DFT results

orthorhombic ordered AuTe0.5S0.5 [#31], scheme: MBD-FI, parts: layers
functional: PBE+MBD-FI
equilibrium volume V_0 calculated with PBE+MBD-FI: 25.57 Å^3/atom
E_exf (PBE+MBD-FI): 22.4 meV/Å^2